Pd$_2$Cu$_8$Zn (P$\bar{1}$) by r²SCAN → maximum ρλ over the transport axes 9.66 ×10⁻¹⁶ Ω m²
AgCuO2 (P2/m) by r2SCAN+U → maximum ρλ over the transport axes 107 ×10⁻¹⁶ Ω m²
Sr$_2$Pt$_3$Si$_5$ (Ibam) by r²SCAN → maximum ρλ over the transport axes 30.4 ×10⁻¹⁶ Ω m²
Zr$_4$Rh$_3$Pt (Pm) by r²SCAN → maximum ρλ over the transport axes 19.2 ×10⁻¹⁶ Ω m²